DFT results

| formula | symmetry | system | functional | remark | result | lab value |
|---|---|---|---|---|---|---|
| FePt$_{2}$Mn | Pmmm | - | PBEsol | not the ground state | density 15.13 g/cm³; mean distance to the nearest neighbour 2.666 Å; lattice constant a 2.742 Å; lattice constant b 3.685 Å; lattice constant c 5.443 Å; mean distance from the Mn site to its 12 nearest neighbours 2.695 Å | - |
| Sc$_{2}$Rh$_{4}$Zn$_{2}$B | I4/mmm | - | r2SCAN | - | density 8.373 g/cm³; mean distance to the nearest neighbour 2.236 Å; lattice constant a 5.879 Å; lattice constant c 7.379 Å; mean distance from the Zn site to its first shell of neighbours 2.144 Å | - |
| CaYZn$_{2}$Ga$_{2}$ | P$\bar{3}$m1 | - | r2SCAN | - | density 5.295 g/cm³; mean distance to the nearest neighbour 2.744 Å; lattice constant a 4.400 Å; lattice constant c 7.467 Å; mean distance from the Ca site to its 14 nearest neighbours 3.327 Å | - |
| Li$_{3}$AgI$_{4}$ | Pc | - | HSE06 | - | density 3.926 g/cm³; mean distance to the nearest neighbour 2.781 Å; lattice constant a 7.902 Å; lattice constant b 9.127 Å; lattice constant c 7.919 Å; β of the conventional cell 109.5 ° | - |
| Cu2CdSnSeS3 | P1 | - | r2SCAN | - | density 5.032 g/cm³; mean distance to the nearest neighbour 2.364 Å; lattice constant a 5.578 Å; lattice constant b 5.596 Å; lattice constant c 6.861 Å; mean distance from the Sn site to its 4 nearest neighbours 2.485 Å | - |
| Na4CsH5 | R-3m | - | r2SCAN | - | density 2.268 g/cm³; mean distance to the nearest neighbour 2.524 Å; lattice constant a 3.596 Å; lattice constant c 45.08 Å; mean distance from the Na site to its 6 nearest neighbours 2.478 Å | - |
| NbMoCo | P1 | - | PBEsol | - | density 9.544 g/cm³; mean distance to the nearest neighbour 2.491 Å; lattice constant a 5.269 Å; lattice constant b 5.646 Å; lattice constant c 6.227 Å | - |
| Au2N4TeSe | P-1 | P-1 order with 100% unlike pairs | r²SCAN+D3(BJ) | - | density 5.618 g/cm³; mean distance to the nearest neighbour 1.799 Å; lattice constant a 7.292 Å; lattice constant b 7.418 Å; lattice constant c 9.049 Å | - |
| Na$_{3}$SbTe$_{4}$ | Cmmm | - | r2SCAN | - | density 4.734 g/cm³; mean distance to the nearest neighbour 3.103 Å; lattice constant a 10.27 Å; lattice constant b 12.71 Å; lattice constant c 3.767 Å; mean distance from the Na site to its 6 nearest neighbours 3.236 Å | - |
| W$_{2}$TiSe$_{6}$ | P$\bar{6}$m2 | - | r²SCAN+rVV10 | - | density 7.528 g/cm³; mean distance to the nearest neighbour 2.538 Å; lattice constant a 3.353 Å; lattice constant c 20.14 Å; mean distance from the Se site to its 3 nearest neighbours 2.538 Å | - |
| LiSmAg$_{2}$P$_{2}$ | P$\bar{3}$m1 | - | PBEsol | - | density 6.928 g/cm³; mean distance to the nearest neighbour 2.614 Å; lattice constant a 4.214 Å; lattice constant c 6.779 Å; mean distance from the Ag site to its 7 nearest neighbours 2.623 Å | - |
| Mo$_{2}$V$_{2}$C$_{3}$ | R3m | - | r2SCAN | - | density 7.453 g/cm³; mean distance to the nearest neighbour 2.079 Å; lattice constant a 2.967 Å; lattice constant c 28.91 Å; mean distance from the Mo site to its first shell of neighbours 2.148 Å | - |
| MgMnSTe | P4/mmm | - | PBEsol | not the ground state | density 4.825 g/cm³; mean distance to the nearest neighbour 2.705 Å; lattice constant a 3.826 Å; lattice constant c 5.618 Å; mean distance from the Mn site to its 6 nearest neighbours 2.740 Å | - |
| ZnTlGaSe$_{2}$Te$_{2}$ | C2 | - | PBEsol | - | density 6.180 g/cm³; mean distance to the nearest neighbour 2.531 Å; lattice constant a 8.265 Å; lattice constant b 11.31 Å; lattice constant c 5.982 Å; β of the conventional cell 133.7 ° | - |
| calcium strontium orthosilicate (SrCaSiO$_{4}$) | Cmcm | - | r2SCAN | - | density 4.585 g/cm³; mean distance to the nearest neighbour 1.993 Å; lattice constant a 5.149 Å; lattice constant b 12.01 Å; lattice constant c 5.150 Å; mean distance from the Si site to its 6 nearest neighbours 1.815 Å | SrCaSiO4 (α'L, Pna21): density = 3.946 g/cm³ (X-ray density) |
| Ta$_{3}$Os | Pm$\bar{3}$n | +0.75% uniaxial deformation along [110] | r2SCAN | - | density 17.85 g/cm³; mean distance to the nearest neighbour 2.646 Å; shortest distance from Ta to its first shell of neighbours 2.569 Å; longest distance from Ta to its first shell of neighbours 3.163 Å; mean transverse strain -0.244 % | - |
| MgSnS$_{3}$ | R$\bar{3}$ | - | r²SCAN+D3(BJ) | - | density 3.839 g/cm³; mean distance to the nearest neighbour 2.518 Å; lattice constant a 6.424 Å; lattice constant c 17.37 Å; mean distance from the Mg site to its 3 nearest neighbours 2.518 Å | - |
| K$_{2}$BaCd$_{2}$Se$_{4}$ | C2/m | - | PBEsol | - | density 4.367 g/cm³; mean distance to the nearest neighbour 2.863 Å; lattice constant a 17.07 Å; lattice constant b 4.371 Å; lattice constant c 8.526 Å; β of the conventional cell 115.3 ° | - |
| Li$_{2}$MgSnS$_{4}$ | I$\bar{4}$ | - | HSE06 | - | density 2.666 g/cm³; mean distance to the nearest neighbour 2.416 Å; lattice constant a 5.673 Å; lattice constant c 11.04 Å; mean distance from the S site to its 4 nearest neighbours 2.435 Å | - |
| C$_{4}$H$_{6}$Te$_{4}$ | P2$_{1}$/c | - | r²SCAN+D3(BJ) | - | density 4.426 g/cm³; mean distance to the nearest neighbour 1.417 Å; lattice constant a 3.481 Å; lattice constant b 13.58 Å; lattice constant c 9.032 Å; β of the conventional cell 97.15 ° | - |
| α-mercury | R$\bar{3}$m | - | PBEsol | - | density 13.28 g/cm³; mean distance to the nearest neighbour 2.948 Å; lattice constant a 4.397 Å; lattice constant c 4.495 Å; mean distance from the Hg site to its 6 nearest neighbours 2.948 Å | density = 14.2 g/cm³ (rhombohedral, 220 K), a = 3.48, c = 6.74 Å (A10, 177 K) |
| Sb$_{3}$SeS | Cmcm | - | r²SCAN+D3(BJ) | - | density 5.909 g/cm³; mean distance to the nearest neighbour 2.744 Å; lattice constant a 5.378 Å; lattice constant b 18.40 Å; lattice constant c 5.411 Å; mean distance from the Sb site to its first shell of neighbours 3.277 Å | - |
| HfFe$_{2}$Al | Pm$\bar{3}$m | - | PBEsol | - | density 9.997 g/cm³; mean distance to the nearest neighbour 2.534 Å; lattice constant a 5.951 Å | - |
| PrGaO3 | Pm-3m | - | PBEsol | - | density 7.624 g/cm³; mean distance to the nearest neighbour 2.075 Å; lattice constant a 3.833 Å; mean distance from the Pr site to its 12 nearest neighbours 2.711 Å | PrGaO3 (perovskite, Pnma): density = 7.399 g/cm³ (from unit-cell volume) |